Crystal & Space group & Case & Method & Remark & Result & expt. \\
\hline
In2AsSb & P3m1 & at 3 GPa & PET-OMAD-S (machine-learned potential) & - & lowest q = 0 optical phonon frequency ν$_{opt}$ (minus sign if imaginary) 30.65 1/cm & - \\
BiAsTe$_2$ & P3m1, #156 & - & vdW-DF-cx & - & E$_f$ -0.1 eV/atom & - \\
Ba$_2$MnMoO$_6$ & Fm$\bar{3}$m, #225 & +3% biaxial strain parallel to (001) & PBEsol & - & magnetic moment per atom 0.4 Bohr magnetons per atom & - \\
C$_7$Si$_5$ & C2, #5 & - & GFN1-xTB (tight binding) & - & volume per atom 10 Å³ per atom & - \\
Ga2AlP2As & P3m1 & -3.6% biaxial strain in the (0001) plane, other dimensions held & PBE & - & electron effective mass m* 0.35 m_e & - \\
HfZrCrN$_3$ & P3m1, #156 & - & PBE & - & volume per atom 11 Å³ per atom & - \\
Ge$_5$Si & P3m1, #156 & at a pressure of 1 GPa & PBE0 & - & theoretical band gap E$_g$ 1.7 eV & - \\
In$_2$PI & P$\bar{6}$m2, #187 & - & HSE06 & - & theoretical band gap E$_g$ 1.3 eV & - \\
W2Mo2S5Se3 & P3m1 & +2.4% biaxial strain in the (0001) plane & PET-MAD-S 1.6+D3(BJ) (machine-learned potential) & - & strain energy 17.55 meV per atom; average in-plane stress (tensile positive) 5.873 GPa & - \\
Hf$_5$ZrN$_6$ & P$\bar{6}$m2, #187 & -2% biaxial strain parallel to (0001) & rev-vdW-DF2 & - & DOS within ~0.4 eV of E$_F$ 0.271 states/eV per atom & - \\
La$_3$InSi & Pm$\bar{3}$m, #221 & - & PBE & - & E$_f$ -0.3 eV/atom & - \\
ordered Si$_{0.5}$Ge$_{2.5}$N$_4$ & I$\bar{4}$, #82 & - & PET-MAD-S 1.6 (machine-learned potential) & - & volume per atom 11 Å³ per atom & - \\
Fe$_7$Ru & P$\bar{6}$m2, #187 & at a pressure of 4 GPa & PBEsol & doubtful & DOS within ~0.2 eV of E$_F$ 1.090 states/eV per atom & - \\
cubic SrHfO3 & Pm-3m & - & PBEsol & - & ν$_{VRH}$ 0.250; v$_L$ (polycrystal) 6.462 km s⁻¹; isotropic aggregate V$_S$ 3.731 km s⁻¹; Debye temperature derived from elastic moduli 514.9 K & SrHfO3 (orthorhombic perovskite, Pnma): longitudinal speed of sound 6118 m/s (ceramic, 298 K, 91% dense, ultrasonic pulse-echo), transverse speed of sound 3531 m/s (ceramic, 298 K, 91% dense, ultrasonic pulse-echo), Debye temperature 490 K (ceramic, from elastic constants, 91% dense, ultrasonic pulse-echo) \\
AgPdAl$_2$ & Fm$\bar{3}$m, #225 & - & PBE & - & E$_f$ -0.4 eV/atom & - \\
AlP & P-6m2 & - & RPBE & - & DOS within ~0.2 eV of E$_F$ 0.308 states/eV per atom; mean Fermi velocity ⟨v$_F$⟩ 11.29 10⁵ m/s & - \\